{"compound": "Cd3SnPbSe5", "space_group": "R3m", "method": "PET-OMat-S (machine-learned potential)", "remark": "without LO-TO splitting", "ω_max(Γ) [1/cm]": 154}